DFT results

Compound	Space group	Case	Theory	Remark	Substitution energy [eV]
ordered Hf0.5Zr0.5SSe	P-3m1	substitutional As impurity at the Se site, 1/8 substitution	PET-MAD-S 1.6+D3(BJ) (machine-learned potential)	-	2.2
Si3As4	P-43m	substitutional S impurity at the As site, 1/16 substitution	PBE+D3	doubtful: it includes the strain energy of another functional's geometry	0.0
Cu3AsSe4	I-42m	Mg substituting for Cu (site 1 of 2), 1 in 12	PBEsol	-	-1.5
ordered In1.5Ga0.5O3	R3	substitutional Zn impurity at the In site (site 3 of 3), 1/12 substitution	LDA	doubtful: it includes the strain energy of another functional's geometry	2.3
Ga5P2As3	R3m	Sb substituting for As (site 2 of 3), 1 in 12	SevenNet-0 (machine-learned potential)	-	0.6
alpha-LaS2	-	substitutional P impurity at the S site (next to 5 La), 1/16 substitution	LAK	doubtful: it includes the strain energy of another functional's geometry	3.4
GeSb2S2Te2	R3m	substitutional Si impurity at the Sb site (next to 3 S and 3 Te), 1/8 substitution	PET-OMat-S (machine-learned potential)	doubtful: it includes the strain energy of another functional's geometry	-0.1
CaPd2Ge2 (calcium palladium germanide)	I4/mmm	substitutional Bi impurity at the Ge site, (001) biaxial strain ε∥ = -1.5% (ordered-cell indexing), 1 of 10 sublattice sites	PBE	-	0.9
ordered PtTe1.75S0.25	P3	substitutional Br impurity at the Te site (site 2 of 3), 1/21 substitution	r2SCAN+D3(BJ)	-	0.7
RbLiO	P63/mmc	Pb substituting for Li, 1 in 8	SCAN	doubtful: it includes the strain energy of another functional's geometry	3.2
BAlP2	P3m1	substitutional Zn impurity at the Al site, 1/9 substitution	PBE	-	0.6
alpha-Cs3Sb2Cl9	P321	substitutional Pb impurity at the Sb site, 1/4 substitution	PBEsol	-	0.3
GaSe (gallium selenide)	-	substitutional Fe impurity at the Ga site in a sheet, 1/18 substitution	MACE-MPA-0 (machine-learned potential)	-	1.9
GaAlO3 (gallium aluminum oxide)	R3c	substitutional Ge impurity at the Al site, 1/8 substitution	PBEsol	-	5.9
Ti2SiGe	Pmmm	Ga substituting for Si, 1 in 8	r2SCAN	-	0.1
Ba2SrPt3Sb3 (barium strontium platinum antimonide)	R32	substitutional Bi impurity at the Sb site, 1/12 substitution	PBE	doubtful: it includes the strain energy of another functional's geometry	0.5